Computed values

* benzene adsorbed on bare θ-TaN(0001), ending in Ta, molecularly adsorbed at 1.12 per nm²: vdW-DF2 (remark: the surface is metastable, as it has a lower form) shortest bond from adsorbate C to surface Ta 2.46 angstrom
* dissociative ionization of gaseous NiCl<sub>2</sub>(NH<sub>3</sub>) by electron impact to give NiCl<sub>2</sub> + NH<sub>3</sub>⁺ + 2 e⁻: B2GP-PLYP-D3(BJ)//ωB97X-D3(BJ) (remark: not checked against measurements) thermodynamic energy threshold E<sub>thr</sub> at 0 K 11.29 eV
* SiHMe3 adsorbed on α-quartz SiO2(0001) with 9.7 geminal silanols per nm², molecularly adsorbed at 0.70 per nm²: rev-vdW-DF2//r²SCAN+rVV10 (remark: the same calculation in r2SCAN+rVV10 missed its lab check) E<sub>ads</sub> (negative for stable adsorption) -0.33 eV
* alpha-gallium(III) nitride, vacancy on the N sublattice (V<sub>N</sub>), charge 0, spin 1/2, about Cs symmetry, nucleus: Ga with 3 N at 1.95 to 2.00 Å, 3.16 Å from the atom with the most spin, mean of 2 alike: DD-PBE0 on HSE06 geometries (remark: the isotropic part lacks core polarization) isotropic hyperfine parameter a(⁶⁹Ga) 710 MHz, anisotropic part (A∥ − a<sub>iso</sub>)/2 of the ⁶⁹Ga hyperfine interaction 31.0 MHz
* GaN (wurtzite), Mg content 16.7% and Hf content 16.7% of cation sites, cell and ions relaxed to zero stress, single Ga<sub>32</sub>Mg<sub>8</sub>Hf<sub>8</sub>N<sub>48</sub> SQS cell: DFT (LDA) (remark: not checked against measurements) unit-cell edge length a 3.252 angstrom, unit-cell edge c 5.170 angstrom
* Al5Mo (R-3c), Mo on Al's site paired with interstitial Al, lowest such form found: RPBE + dilute-defect thermodynamics (remark: not checked against measurements) E<sub>f</sub>^eff (300 °C, stoichiometric) 5.98 eV, effective defect formation energy E<sub>f</sub>,eff from the local Arrhenius slope of concentration at 300 °C, off-stoichiometric with 0.2 at.% excess Al 6.63 eV, effective defect formation energy E<sub>f</sub>,eff from the local Arrhenius slope of concentration at 300 °C, off-stoichiometric with 0.2 at.% excess Mo 4.14 eV
* gaseous Ir4F20, from the crystal with space group P21/c, 2 formula units per primitive cell, hypothetical packing copied from the Rh analogue: rev-vdW-DF2 net dipole moment 0.00 D, lowest harmonic vibrational frequency 17 cm^-1, average length of the Ir–F bonds 1.929 angstrom
* the Σ97 (978)[11-2] symmetric tilt grain boundary in bcc Ta: DFT-r2SCAN (remark: not checked against measurements) single-crystal cleavage work parallel to the boundary planes 5.90 J/m2
* perovskite SrTiO3 with 1 La for Sr and 1 Al for Ti in 4 formula units, lowest arrangement found, (110) film at -2% biaxial strain, space group Pm, pseudocubic axes a ≤ b, single domain at 0 K and fixed strain: DFT-PBEsol (remark: the same calculation in r2SCAN+rVV10 missed its lab check; for one orientation of the dopants; the cell is polar, so this may be a frozen ferroelectric's response; its symmetry isn't settled; omits the quantum motion that keeps real SrTiO3 non-polar) lowest eigenvalue of ε(0) 44.6, intermediate principal static dielectric constant 81.0, static dielectric constant κ along the highest-permittivity principal axis 105
* Nb (Im-3m), in tension along [100], other stresses relaxed: DFT-r2SCAN minimum acoustic wave modulus ρv_min² (5% strain in tension) -0.9 GPa
* gaseous Cu(iPr-amd), 10 Pa in 100 Pa of N2, iPr-amd: N,N'-diisopropylacetamidinate: ωB97M-V//PBE0-D3(BJ) (remark: not checked against measurements) equilibrium monomer fraction at 100 °C (log10, fraction of formula units) -19.5, equilibrium monomer fraction at 200 °C (log10, fraction of formula units) -13.6, equilibrium monomer fraction at 300 °C (log10, fraction of formula units) -9.8, equilibrium monomer fraction at 400 °C (log10, fraction of formula units) -7.2
* H–Te pair (neutral atoms, isolated), lowest-lying electronic state obtained: scalar-relativistic r²SCAN HOMO level at 0.05 Å separation -6.91 eV, HOMO level at 0.07 Å separation -6.89 eV, HOMO level at 0.1 Å separation -6.84 eV, HOMO level at 0.125 Å separation -6.82 eV, HOMO level at 0.15 Å separation -6.81 eV, HOMO level at 0.2 Å separation -6.77 eV
* Ag (Fm-3m), In-Pd pair (In on Ag's site and Pd on Ag's site), 108-site supercell, 2.79 Å apart, on lattice sites 2.90 Å apart, sharing 4 host neighbours: RPBE on rescaled r²SCAN geometries (remark: the same calculation in r2SCAN missed its lab check on indium's pairs in Cu and Ag) E<sub>b</sub> (positive if bound) 0.094 eV
* Hf<sub>0.5</sub>Zr<sub>0.5</sub>O<sub>2</sub> (polar orthorhombic Pca2₁) doped with Zn on 3.12% of the cation sublattice and charge-balanced by vacancies on 1.56% of O sites, (001) film with ε<sub>xx</sub> = ε<sub>yy</sub> = 0% in the film plane, one quasirandom Zr<sub>16</sub>Hf<sub>15</sub>ZnO<sub>63</sub> supercell, monodomain, index 1 for the long axis, index 3 for the polarization direction relative to fluorite: DFT-PBEsol (remark: not checked against measurements) elastic modulus C44 79 GPa, elastic modulus C55 79 GPa, elastic modulus C66 114 GPa
* AlN(0001) with 75% of the surface Al atoms bearing NH<sub>2</sub> and 25% bearing NH<sub>3</sub>, reaction N-H* + Mo(NtBu)2(NMe2)2 → N-Mo(NtBu)2(NMe2)* + HNMe2 (Mo(NtBu)2(NMe2)2 = bis(tert-butylimido)bis(dimethylamido)molybdenum), 1.00 nm² surface unit cell: r²SCAN+rVV10 (remark: the polar slab has an unscreened field) d<sub>TS</sub>(H–N) of the bond formed in the reaction 1.21 angstrom, d<sub>TS</sub>(Mo–N) of the bond formed in the reaction 2.54 angstrom, d<sub>TS</sub>(N–H) of the bond cleaved in the reaction 1.39 angstrom, d<sub>TS</sub>(Mo–N) of the bond cleaved in the reaction 2.19 angstrom, lower bound on ν<sub>imag</sub> of the transition state 554 cm^-1, ZPE correction to the transition-state energy, relative to the separated reactants 0.03 eV
* layered hexagonal (held flat) GaN with Ca on 16.7% of the cation sites and Ta on 8.33% of the cation sites, stress-free, one quasi-random Ga36Ca8Ta4N48 cell: r²SCAN+rVV10 (remark: not checked against measurements) unit-cell edge length a 3.464 angstrom, unit-cell edge c 4.622 angstrom
* RuH on CsCl-structured RuSi(110), mixed Ru/Si termination: optB88-vdW//rev-vdW-DF2 (remark: the same calculation in rev-vdW-DF2 missed its lab check) reaction energy for formation from Ru(s) and H<sub>2</sub>(g) 1.34 eV
* reaction AlClI<sub>3</sub>(a) → AlClI<sub>2</sub>(a) + I(a) on Al-terminated γ-TiAl(110): harmonic transition-state theory on optB88-vdW//rev-vdW-DF2 (remark: the same calculation in rev-vdW-DF2 missed its lab check on barriers; only an estimate, as no saddle converged) log10 of the reverse rate coefficient in s⁻¹ per surface site at 300 °C, for unit coverages of the reacting species 6.1
* pristine Al-terminated (20-1) surface of C2/m CuAl, cut with its top layer 0.51 Å above the next (Al) layer, termination variant 1, primitive surface cell, cell with β = 125°: DFT-r2SCAN percentage change in the first interlayer spacing on relaxation 32.2 %
* gas-phase dissociative electron attachment e⁻ + InMe2Cl → InMeCl + CH3⁻: CCSD(T)//ωB97X-D3(BJ) (remark: not checked against measurements) thermodynamic energy threshold E<sub>thr</sub> at 0 K 2.62 eV
* gaseous Pt(PF3), name: (trifluorophosphine)platinum: ωB97M-V//ωB97X-D3(BJ) ΔE<sub>relax</sub> (cation, neutral geometry → cation geometry) -0.31 eV, negative-ion energy change on relaxing from the neutral's geometry -0.17 eV
* gas-phase ion-pair formation e⁻ + Hf(OEt)2 → Hf(OEt)⁺ + OEt⁻ + e⁻: CCSD(T)//ωB97X-D3(BJ) (remark: not checked against measurements; spin-contaminated) thermodynamic energy threshold E<sub>thr</sub> at 0 K 9.68 eV
* a-Al<sub>2</sub>O<sub>3</sub> (7.2 OH/nm²), C atom (bonded to 2 C and N) of intact adsorbed aniline, adsorbed at an areal density of 0.90/nm²: PBEsol ΔSCF on r²SCAN+rVV10 geometries (remark: one small patch, and a learned potential made the glass; the surface is metastable, as it has a lower form) C 1s BE (vs. E<sub>vac</sub> of the adsorbate-free surface, one-point calibration to experiment) 291.52 eV
* CsCl-type AgLi (Pm-3m): DFT-HSE06 (remark: not checked against measurements) S<sub>F</sub>, summed over both spins 31.9 Å⁻², Fermi velocity averaged over the Fermi surface 13.0 ×10⁵ m/s, density of states at the Fermi level 0.254 states/(eV atom)
* amorphous HfO2, reaction Hf-O + H2O → Hf-OH + H-O of one molecule with one Hf-O bond, at one 2.08 Å bond picked for a low transition state, with the attacked Hf bonded to 6 O, and the leaving O to 3 Hf at angles of 106° and 147° to the bond: rev-vdW-DF2 on r²SCAN+rVV10 geometries (remark: the same calculation in r2SCAN+rVV10 missed its lab check on reaction energies; a learned potential made the glass; other bonds change too; the search is unsure in glasses with a metal; the attacked bond doesn't fully break) Δ<sub>r</sub>E relative to the infinitely separated molecule and glass, negative if exoergic -0.56 eV
* nitrogen incorporated in place of oxygen in an amorphous oxide of In, Ga and Zn in the atomic ratio 1:1:4, threefold O site in the pristine host with Ga at 1.82 Å and Zn at 1.90 and 1.94 Å, E<sub>F</sub> = E<sub>C</sub>, ½N<sub>2</sub> and ½O<sub>2</sub> as references: DD-PBE0 (remark: a learned potential made the glass; not checked against measurements, and a related check on crystals missed; a single hole may be bound too weakly; one site in one model) formation energy in charge state 0 4.52 eV
* adsorbate-free buckled-dimer Si(100)-p(2×2) surface, one impact of a neutral 25 eV H atom, normally incident on a substrate at 0 K, aimed 0.1 Å off the outermost silicon atom, along a line 0.10 Å from top-layer silicon and 1.82 Å from silicon 1.4 Å beneath the top, depths from the outermost substrate atom, negative on the vacuum side: r²SCAN molecular dynamics (remark: the pseudopotentials make the closest collision's repulsion too low; one trajectory, not a mean) lattice kinetic energy of the slab at time 0.1 fs 0.00 eV, lattice kinetic energy of the slab at time 1 fs 0.00 eV, lattice kinetic energy of the slab at time 1.9 fs 0.00 eV, lattice kinetic energy of the slab at time 2.8 fs 0.00 eV, lattice kinetic energy of the slab at time 3.9 fs 0.77 eV, lattice kinetic energy of the slab at time 4.4 fs 2.44 eV
* *SiH<sub>3</sub>F → *SiH<sub>3</sub> + *F on the Co/Si-terminated CoSi(100) facet: RPBE//rev-vdW-DF2 (remark: the saddle has no imaginary mode on a rigid slab; it probably has a faster way to split) E<sub>a</sub> from the adsorbed reactant 0.46 eV, E<sub>a</sub>,app (from the gas-phase reactant) -0.16 eV
* reaction SiN(CH3)2* → N(CH3)2* + Si* on Si-terminated PtSi(011) (axes b < a < c): harmonic transition-state theory on rev-vdW-DF2 (remark: this method missed its lab check on barriers) log10 of the forward rate constant in s⁻¹ at 200 °C 11.2, log10 of the forward rate constant in s⁻¹ at 300 °C 11.6, log10 of the forward rate constant in s⁻¹ at 400 °C 11.8, log10 of the reverse rate coefficient in s⁻¹ per surface site at 300 °C, for unit coverages of the reacting species 9.4
* O-covered Al(111) at a coverage of 7.3 O atoms/nm², starting from the clean surface, reaction O(g) → O(surface), surface unit cell of 0.83 nm²: r²SCAN+rVV10 (remark: this method missed its lab check) mean energy of reaction for building up this coverage from zero -7.72 eV
* the reaction SiIOC(CH3)(CHC(CH3)(O))* → acac* + SiI* on Si-terminated NiSi2(111), acac: acetylacetonate: harmonic transition-state theory on optB88-vdW//rev-vdW-DF2 (remark: the same calculation in rev-vdW-DF2 missed its lab check on barriers) log10 of the forward rate constant in s⁻¹ at 200 °C 1.5, log10 of the forward rate constant in s⁻¹ at 300 °C 3.7, log10 of the forward rate constant in s⁻¹ at 400 °C 5.3, log10 of the reverse rate coefficient in s⁻¹ per surface site at 300 °C, for unit coverages of the reacting species 6.9
* bare (110) face of NiAl, O atom (bonded to H and C, and to Al of the surface) of intact adsorbed MeOH, adsorbed at an areal density of 1.08/nm²: r²SCAN ΔSCF on r²SCAN+rVV10 geometries (remark: its lab check passed, but had no case like this) O 1s core-level binding energy relative to E<sub>F</sub> (calibrated against one experimental peak) 533.91 eV